Computed values

compound; symmetry; theory; result
HfMoO4(TeO3); P-1; r²SCAN+D4; "theoretical density 5.25 g cm⁻³; E_compound − E_competing phases 24 meV atom⁻¹"
TaZn; Pm-3m; r2SCAN; "theoretical density 13.02 g cm⁻³; E_compound − E_competing phases 322 meV atom⁻¹; cohesive energy 4.53 eV/atom; N(E_F) 0.70 per eV per atom"
CuHgF4; I4/mcm; r2SCAN; volume 13 Å³/atom
BaTeO3 (barium tellurite); P2_1/m; r²SCAN+rVV10; bulk modulus 53 GPa
TeClF5 (tellurium chloride pentafluoride); P-1; r²SCAN+D4; "theoretical density 3.51 g cm⁻³; E_compound − E_competing phases 7 meV atom⁻¹"
LiBaP7; R3m; HSE06; theoretical smallest direct gap 2.19 eV
Cs2KTaS4; P2_13; HSE06; magnetic moment per atom 0.0 Bohr magnetons per atom
CoFe2Se4; P2_1/m; r2SCAN; volume 24 Å³/atom
RaHfF6; R-3; r²SCAN+rVV10; heat of formation -4.2 eV/atom
LaScSe3; Pnma; r²SCANh; volume 25 Å³/atom
CuCrF6; P2_1/c; r²SCAN+U; volume 11 Å³/atom
Er4Pt7Al6; Im-3m; PBE; heat of formation -1.1 eV/atom